With HISS, we obtain for H at an interstitial site near the interface between (001)-oriented silicon and its SiO2 overlayer in model 3 (position 1.3 Å into a-SiO2 from interface 1, 1 Si nearest neighbours at charge +1, 1 Si nearest neighbours at charge -1, E_F at the top of the Si valence band, chemical potential set by H2 molecules) (remark: one site in one model; its rebonding leaves an atom further out short of a bond; the H stays a proton, with its electrons on the stack's own atoms; not checked against measurements) a formation energy (charge 0) of 1.05 eV.
Calculations on atomic Al adsorbed on Al/Ir-terminated IrAl(110) precovered with 3.9 Al per nm² (surface cell area 1.02 nm²) with rev-vdW-DF2 (remark: this method missed its lab check on clean surfaces) yield a formation energy (against Al(s)) of -0.22 eV and a change in adsorption energy from the clean surface (positive if weaker) of 0.66 eV.
With r²SCAN, we obtain for interstitial O in amorphous In2O3 (at a site where it rests at charge 0 as a peroxide ion, with O bonded to In at 2.12 Å, In at 2.20 Å, and O bonded to In at 2.17 Å, In at 2.21 Å, Fermi level at the conduction band minimum, against ½O2) (remark: a learned potential made the glass; not checked against measurements, and a related check on crystals missed; a single hole may be bound too weakly; one site in one model; includes a lasting rearrangement of the glass) a formation energy (charge -1) of 0.03 eV.
Calculations on Al(N(CH3)2)(MeCp) adsorbed on Al-terminated D023-ZrAl3(110) with rev-vdW-DF2 (remark: this method missed its lab check) yield a formation energy (against Al(s), CH4(g), NH3(g) and H2(g)) of 5.70 eV.